We ran r²SCAN on the Ca-Si pair (Ca$_{\mathrm{Ga}}$–Si$_{\mathrm{Ga}}$) in wurtzite GaN (charge 0, C1 symmetry, local vibrational mode: the 6th highest of 9, mostly of atoms other than the defect's Si, in a phonon gap) and found that its normalized kinetic energy distribution (KED) weight in the mode for a neighboring N atom 1.79 Å away from the defect's Si is 0.23, its normalized kinetic energy distribution (KED) weight in the mode for a neighboring N atom 1.72 Å away from the defect's Si is 0.21, its fraction of the mode's kinetic energy on a nearby N atom is 0.20, its normalized kinetic energy distribution (KED) weight in the mode for a neighboring N atom 1.78 Å away from the defect's Si is 0.11, its fraction of the mode's kinetic energy on a nearby Ca atom is 0.03 and its normalized kinetic energy distribution (KED) weight in the mode for a neighboring N atom 1.80 Å away from the defect's Si is 0.02.